DFT results

Q: What does rev-vdW-DF2 give for HfZrS4 (space group P-3m1) (+1.5% biaxial strain in the (0001) plane)?
A: The E_strain is 4.808 meV/atom and the half-trace of the in-plane stress tensor (compression negative) is 2.290 GPa.

Task: estimate the r2SCAN+D3(BJ) result for LaOPZn (space group #166) (-4.5% uniaxial strain parallel to [11-20]).
Answer: volume 18 Å3/atom

Task: estimate the LDA result for AlCu2InSSe3 (space group #1).
Answer: electron effective mass 0.07 m0

Task: estimate the GGA-PBEsol result for Ta8SiGe3 (space group P422).
Answer: density of states within about 0.4 eV of the Fermi energy 0.606 states/eV per atom, G_H 103.3 GPa, Hill-averaged Young's modulus 267.7 GPa, c11 329.4 GPa, c12 172.3 GPa and c13 164.5 GPa

Q: What does r²SCAN give for CdHgSe4Zn2 (space group #8) (+1% uniaxial strain parallel to [100])?
A: The minimum optical phonon frequency ω_min at the Γ point (imaginary modes negative) is 23.65 1/cm.

Task: estimate the MACE-MPA-0 (machine-learned potential) result for Al4IrNi2Ru (space group #25).
Answer: minimum optical phonon frequency ω_min at the Γ point (imaginary modes negative) 98.16 1/cm

Q: What does r²SCAN give for Al2AuIS3 (space group #8)?
A: The crystal density is 4.648 g/cc, the mean nearest-neighbour distance is 2.316 angstrom, the lattice parameter along the a axis is 12.87 angstrom, the unit cell dimension b is 3.760 angstrom, the lattice parameter c is 7.106 angstrom and the β (conventional cell) is 99.86 degrees.

Q: What does PET-OMAD-S (machine-learned potential) give for BaCa4Cd (space group #123)?
A: The ΔE_f is -0.1 eV per atom.

Q: What does r²SCAN give for Ta5Mn (space group P4/mmm) (remark: without LO-TO splitting)?
A: The top zone-centre optical mode is 252 1/cm.

Q: What does MACE-MPA-0 (machine-learned potential) give for AuCuO4Sr2 (space group #123)?
A: The G_H is 22.58 GPa, the Hill-averaged Young's modulus is 61.52 GPa, the c11 is 158.4 GPa, the c12 is 44.59 GPa, the c13 is 45.10 GPa and the c33 is 98.26 GPa.

Task: estimate the r²SCAN result for CuGeZr2 (space group #123) (remark: without LO-TO splitting).
Answer: top zone-centre optical mode 258 1/cm

Task: estimate the PBE0-1/3 result for BiO3Sb (space group #33) (+3% strain along [100], no Poisson relaxation).
Answer: calculated minimum vertical band gap 4.631 eV

Task: estimate the LDA result for CsAuMnTe2 (space group Cmme) (on the lattice of CsAuHgTe2).
Answer: magnetic moment 1.0 μ_B/atom

Task: estimate the LAK result for MgMoTi2 (space group #123).
Answer: ΔE_f 0.0 eV per atom

Q: What does MS1 give for MoSi2-type Ti2Pd (space group I4/mmm) (-0.75% uniaxial strain along [100])?
A: The density of states within about 0.2 eV of the Fermi energy is 0.585 states/eV per atom, the mean Fermi velocity ⟨v_F⟩ is 4.487 10⁵ m/s, the E_strain is 0.530 meV/atom and the longitudinal stress in uniaxial tension (+) or compression (−) is -1.160 GPa.

Q: What does GGA-PBEsol give for AlCaCl2F4In (space group #5)?
A: The harmonic mean of the directional hole effective masses is 1.076 m0, the G_H is 7.56 GPa, the Hill-averaged Young's modulus is 20.42 GPa, the frequency of the highest optical mode at Γ in the computed cell is 601.5 1/cm, the formation energy referenced to the P312 phases of CaInAlF6 and CaInAlCl6 is -24.02 meV/atom and the Hill-averaged Poisson ratio is 0.350.